First-principles data

Ta [Im-3m], (310)-oriented surface, stepped surface with (110) terraces, unreconstructed
functional: PBEsol
remark: not checked against measurements
workfunction: 3.92 eV
observed: Ta (bcc, Im-3m): work function = 4.15 eV (polycrystal)

Mo [Im-3m], Al on one Mo site paired with F displaced from the center of a second, vacant Mo site, 108-site cell, d_pair = 3.77 Å, site-to-site distance 4.46 Å, 2 host neighbors in common, CN(F–Mo) = 5
functional: RPBE on rescaled r2SCAN geometries
remark: the same calculation in r2SCAN missed its lab check on indium's pairs in Cu and Ag; may include binding to the vacancy beside F; may not be converged with the k-mesh
pair binding energy (positive when binding is favorable): -0.006 eV

the gas-phase addition MoOCl4 + SiH4 → MoH(SiH3O)Cl4
functional: ωB97X-D3(BJ)
remark: a species has a lower, rearranged form
ΔS_rxn at 298 K and 1 bar: -128.9 J/(mol K)
ΔZPVE from reactants to products: 11.0 kJ/mol

monoclinic HfO₂ [P2₁/c], nitrogen interstitial defect, spin magnetic moments of 1 and 0 μB in charge states 0 and -1, respectively
functional: r2SCAN
remark: such energies were too low in their lab check
vertical photoluminescence energy for electron capture at charge 0: 1.07 eV
vertical photoionization energy for electron emission from charge state -1: 4.10 eV

breaking of the Hf-O bond in a cluster model of HfO₂, Hf(OH)₃-OHf(OH)₃, by HF with H₃O⁺ participation in the aqueous phase, microsolvated by 3 additional H2O, c(preassociated etchant) = 1 mol/L, entering ligand first adds to the metal center
functional: PBE0-D3(BJ)/SMD//B3LYP-D4
remark: this method missed its lab check; the metal has fewer neighbors than in many solids, so may react far more easily than its film; the metal may hold too few waters; ωB97M-V's barriers on metals are below measured ones; forms with a further bridge, which can be much lower, were left out
Gibbs energy of activation at 25 °C taken as the largest increase from the reactants or any preceding minimum: 60.7 kJ/mol
log10 of the pseudo-first-order Eyring rate constant per bond in s⁻¹ at 25 °C and 1 mol/L preassociated etchant: 2.2

non-crystalline Nb₂O₅, one Ar atom, single-cell bottleneck in a ring containing 6 niobium and 6 oxygen atoms, center-to-nearest-atom distance 2.04 Å in the pristine glass, closest approach 2.71 Å between Ar and O
functional: PBE0-D3(BJ) on r2SCAN+rVV10 geometries
remark: not checked against measurements; a learned potential made the glass; bonds of the glass change
gas permeation barrier, taken as the maximum insertion energy along the easiest path through the glass with respect to the free gas: 0.99 eV
E_TS − E_min for diffusion (TS: highest point of the easiest path through the glass, min: lowest-energy site): 1.17 eV

NiScSi₃ [Cmmm], r²SCAN geometry, c < a < b setting
functional: HSE06 + Boltzmann transport with a constant mean free path
remark: not checked against measurements
orbital MR (B ⊥ I, Bλ = 100 T nm, three-axis average): 2.3 %
orbital MR (B ⊥ I, Bλ = 1000 T nm, three-axis average): 57 %
longitudinal Lorentz-force magnetoresistance Δρ/ρ_0 (three-axis mean, B × mean free path = 100 T nm): 0.87 %
longitudinal Lorentz-force magnetoresistance Δρ/ρ_0 (three-axis mean, B × mean free path = 1000 T nm): 17 %

gaseous OEt⁺, rearranged, cation of: ethoxyl radical
functional: ωB97M-V//ωB97X-D3(BJ)
spin multiplicity of the ground state: 1

Al2O3, recoiling Al atom, corundum structure, bonded to 6 O, 190-atom cell at 0 K, kicked along [1 -0.81 -0.19 -0.49], 39° from pointing at a bonded neighbour, on a line that passes 0.7 Å from the Al atom 3.1 Å ahead, one trajectory after a recoil of 56.3 eV
functional: HSE06 on r2SCAN geometries
remark: not checked against measurements
maximum potential energy along the trajectory relative to the perfect crystal: 37.85 eV

ligand exchange [Mg(H₂O)₆]²⁺ + C₆H₄O₂²⁻ ⇄ [Mg(C₆H₄O₂)(H₂O)₄]⁰ + 2 H₂O in aqueous medium, ligand, in any protonation state: catecholate
functional: r2SCAN-D4/SMD//B3LYP-D4 with no outer waters
remark: the same calculation in ωB97M-V/SMD missed its lab check; the method's mean absolute error on like measurements is 8.8 log units
log10 of the association constant at 25 °C: 19.5

individual Cu ad-atom on Cu(100) whose topmost layer has one in four atoms replaced by W
functional: transition-state theory on RPBE with PBEsol's prefactor
remark: not checked against measurements; the search for paths was incomplete; a lower route may have been missed; a lower site may have been missed; the added element's arrangement is assumed; the prefactor is assumed, and may be tenfold off; only a scale, as the barrier is under 3 kT
rate constant k_ex(100 °C) per path for exchange with a surface atom: 3.3e+11 s⁻¹
rate constant k_ex(250 °C) per path for exchange with a surface atom: 6.6e+11 s⁻¹
rate constant k_ex(400 °C) per path for exchange with a surface atom: 9.8e+11 s⁻¹

N on the O site of an amorphous ZrO₂ film stacked between Pt(111) electrodes, 1.0 Å from the terminating plane of the electrode at interface 1, local bonding 1 Pt + 3 Zr, density per area 9.9×10¹³ cm⁻²
functional: HSE06
remark: one site in one model; the defect moves or rebonds away from this site; includes a wider rearrangement of the stack; another form of the defect shifts it differently; run without spin; only its sign was checked against measurements
change in the barrier to electrons at the gate electrode (positive when the effective work function goes up): -0.14 eV

HfZrO4 [Pc], F on O's site next to interstitial H, polar orthorhombic phase, Hf and Zr in alternate (001) planes, charge 0, at a 3-fold site of O, C1 symmetry, local vibrational mode: the 2nd highest of 3
functional: r2SCAN
fraction of the mode's kinetic energy localized on the defect's H atom: 0.95

gaseous FeO(OH), name: hydroxooxoiron
functional: binary-encounter-Bethe (BEB) theory on Hartree-Fock orbitals with an ωB97M-V threshold
remark: not checked against measurements; its ionization threshold is unsure; Hartree-Fock's electronic state may differ from DFT's; a ground state's spin is unsure
Maxwellian electron-impact ionization rate coefficient at T_e = 2 eV: 6.6e-17 m³/s
Maxwellian electron-impact ionization rate coefficient at T_e = 3 eV: 6.9e-16 m³/s
Maxwellian electron-impact ionization rate coefficient at T_e = 5 eV: 5.5e-15 m³/s
Maxwellian electron-impact ionization rate coefficient at T_e = 10 eV: 3.3e-14 m³/s

clean amorphous InGaZnO₄, surface In atom (bonded to 4 O, and to O of the adsorbate; 1.2 Å below the adsorbate-free surface's top heavy atom) beside reacted hexafluoroacetylacetone (enol) (split into C5HF6O2 (on In and Zn) and H (on O)), areal coverage of 0.86 per square nanometer
functional: r2SCAN ΔSCF on r2SCAN+rVV10 geometries
remark: its lab check passed, but had no case like this; one small patch, and a learned potential made the glass; its calibration, in a metal, may not carry over; other products may be lower
In 3d5/2 core ionization energy (relative to the vacuum level of the surface with no adsorbate, calibrated using one experimental peak): 450.94 eV

N adatom layer on the (211) face of rhodium, simulation cell of 1.07 nm² in the surface plane
functional: rev-vdW-DF2
remark: the surface itself rearranges
mean reaction energy per adsorbate for forming the adlayer from N₂(g), at 9.4 nm⁻²: -0.09 eV
mean reaction energy per adsorbate for forming the adlayer from N₂(g), at 13.1 nm⁻²: 0.30 eV
mean reaction energy per adsorbate for forming the adlayer from N₂(g), at 18.7 nm⁻²: 0.74 eV

baddeleyite (ZrO₂), substitutional nitrogen on the oxygen site paired with substitutional germanium on the zirconium site, charge +3, at a 3-fold site of O, C1 symmetry, local vibrational mode: the only one
functional: r2SCAN
remark: its lab check passed, but had no case like this
harm. freq.: 1000 cm⁻¹
harmonic wavenumber after ¹⁴N → ¹⁵N isotopic substitution at the defect N atom: 982 cm⁻¹
harmonic vibrational frequency with ¹⁸O substituted for ¹⁶O at an O site 1.40 Å from the defect N atom: 984 cm⁻¹

Sr-substituted polar orthorhombic HfO₂ with Sr on 3.12% of cation sites and 1.56% of the O sites vacant to compensate it, (111) film, ε_xx = ε_yy = -3%, single SQS cell (Hf₃₁SrO₆₃)
functional: PBEsol
remark: not checked against measurements
lattice parameter a: 5.173 Å
lattice parameter b: 4.971 Å
cell parameter c: 5.017 Å

amorphous indium-gallium oxide (3:1 In:Ga), Ga atom (bonded to 4 O; 3.83 Å from the defect) at interstitial H (charge +1; as a hydroxyl; nearest metals In at 2.6 Å, In at 2.6 Å, Ga at 2.8 Å, In at 2.8 Å and In at 3.2 Å)
functional: HSE06 on r2SCAN geometries
remark: such values missed their lab check; a learned potential made the glass; includes a lasting rearrangement of the glass
quadrupole interaction constant C_Q of the ⁷¹Ga nucleus: -11.5 MHz

Al [Fm-3m], (132)-oriented surface, stepped surface with (111) terraces, unreconstructed
functional: RPBE on rescaled PBEsol geometries
remark: not checked against measurements
workfunction: 4.08 eV
observed: Al (Fm-3m): work function = 4.25 eV

gaseous InO2⁺, singlet, cation of: indium dioxide
functional: r2SCAN-D4//ωB97X-D3(BJ)
remark: a ground state's spin is unsure
singlet–triplet splitting ΔE_ST (triplet minus singlet, no ZPE): -0.02 eV

H-passivated Si(111) (one H per top-layer Si), recoil ejection of SiH from the surface, 1.15 nm² cell, 0 K, initial velocity along the outward normal given to the whole SiH unit, which is anchored by 3 Si-Si bonds and whose Si sits 1.50 Å below the top atom
functional: r2SCAN+rVV10 on r2SCAN geometries
remark: the same calculation in r2SCAN missed its lab check on differences between elements' cohesive energies
neutral SiH removal energy at frozen geometry: 7.11 eV

the reaction SiClCH3* → SiCH3* + Cl* on Si-terminated Mo3Si(110)
functional: RPBE//rev-vdW-DF2
remark: not checked against measurements
energy of reaction with all species adsorbed separately: -0.03 eV

gas-phase reaction e + (SiF₃)₂O → SiF₃OSiF₂⁺ + F + 2e with rearrangement of the fragment ion, parent molecule: hexafluorodisiloxane
functional: CCSD(T)//ωB97X-D3(BJ)
remark: not checked against measurements
thermochemical threshold at 0 K: 15.42 eV

the gas-phase dissociative electron attachment e⁻ + CF3CHFCHF2 → CF3CHF⁻ + CHF2, parent molecule: 1,1,1,2,3,3-hexafluoropropane
functional: r2SCAN-D4//ωB97X-D3(BJ)
remark: not checked against measurements
thermochemical threshold at 0 K: 2.24 eV

a single C adatom on bare GaN(10-10)
functional: HSE06+D3(BJ)//r2SCAN+rVV10
remark: not checked against measurements; the adatom is metastable, as it's lower once it enters or rearranges the surface
energy of adsorption from the free atom (negative for stable adsorption): -4.861 eV

gas-phase ion-pair formation e⁻ + P(iPr)Cl2 → P(iPr)Cl⁺ + Cl⁻ + e⁻
functional: CCSD(T)//ωB97X-D3(BJ)
remark: not checked against measurements
thermochemical threshold at 0 K: 7.87 eV

gaseous AlMe(PH3), name: methyl(phosphine)aluminium
functional: CCSD(T)//ωB97X-D3(BJ)
remark: not checked against measurements; more diffuse functions might bind the anion more; the ion is at best metastable
adiabatic EA: 0.06 eV
vertical detachment energy (VDE) of the anion: 0.29 eV

CNH adsorbate on the silicon-terminated (111) face of TiSi₂ in the C54 structure
functional: r2SCAN+rVV10//rev-vdW-DF2
remark: the same calculation in rev-vdW-DF2 missed its lab check; the surface itself rearranges
ΔE_form with CH₄, NH₃ and H₂ gases as the energy reference: 2.46 eV

AgSbTe₂ [R-3m], r2SCAN lattice parameters and atomic positions
functional: r2SCAN + spin-orbit coupling
remark: without dispersion, so weakly bound layers or chains may lie too far apart; the lattice has imaginary phonons at 295 K in one or more functionals
ρ₀λ product along a (constant mean free path approximation): 46.6 ×10⁻¹⁶ Ω m²
ρλ along the c axis at constant λ: 47.8 ×10⁻¹⁶ Ω m²
resistivity-mean free path product ρλ in the constant-λ approximation (from the orientationally averaged conductivity): 47.0 ×10⁻¹⁶ Ω m²

amorphous SiO2 with 4.1 OH per nm², reaction [C2H3O2]* + Ru(chd)(CO)3 → [C2H3O2]Ru(chd)(CO)2* + CO (Ru(chd)(CO)3 = tricarbonyl(1,3-cyclohexadiene)ruthenium) at a full inhibitor layer of acetic acid (bound by AcOH + OH* → C2H3O2* + H2O; 3.4 per nm²), 1.45 nm² cell
functional: ωB97M-V//r2SCAN+rVV10
remark: not checked against measurements; one patch of a glass that a learned potential made; the slab has a lower form
final-state energy with products adsorbed, relative to reactants at infinite separation: 0.32 eV
ΔE_r for non-interacting reactants going to non-interacting products: 0.62 eV

otherwise adsorbate-free Si(001)-(2×1), reaction PH2* → PH* + H* (decomposition of an adsorbed fragment; the group's H moves to a surface Si atom that is two bonds from its site, and its P atom bonds to a surface Si atom that is two bonds from its site) at the two atoms of one dimer (Si-PH2 and Ge-H), 2.36 nm² slab cell
functional: r2SCAN+rVV10
remark: a bare dimer is flat rather than buckled in some state
ΔE_ZPE of the reaction: 0.00 eV